crystal  symmetry  theory  result
KTl₃Cl₄(100)  Im3̄m, cubic  r2SCAN+rVV10  surface energy σ 0.41 J/m^2
Sc₁₂V₈C₁₉  R3m, rhombohedral  r2SCAN  ΔEf -0.62 eV atom⁻¹